| Crystal | Case | Method | Remark | Result |
|---|---|---|---|---|
| hydroxylated monoclinic-phase HfO2 (-111), OH site density 2.3 per nm² terminal plus 2.3 per nm² bridging | reaction Co(CO)3(NO) → Co(CO)2(NO)* + CO (neutral ligand's displacement), slab model with a 1.31 nm² lateral cell | transition-state theory on r2SCAN+rVV10 | not checked against measurements; a higher saddle may lie on the way; a more strongly bound state lies off this path; the products lie above the transition state | log10(k/s⁻¹) from the adsorbed state at 100 °C -0.1; log10(k/s⁻¹) from the adsorbed state at 200 °C 2.7; log10(k/s⁻¹) from the adsorbed state at 300 °C 4.6; log10(k/s⁻¹) from the adsorbed state at 400 °C 5.9 |
| low-cristobalite SiO2(101) (single-silanol coverage: 4.9 nm⁻²) | band of the antisymmetric N-C stretch of CH3 bonded to N (mixed with the rock of CH3 bonded to N; one mode per cell) at the reacting site after the step O-Hf(C5H5)(NMe2)2* → O-HfH(C5H5)(NMe2)* + MeN=CH2 (earlier: HfCp(NMe2)3 binds at O-H and loses NMe2 as HNMe2), computational cell 1.6 nm² in area | PBEsol | not checked against measurements; the product may have lower forms | infrared intensity per cell for polarization perpendicular to the surface 16 km/mol |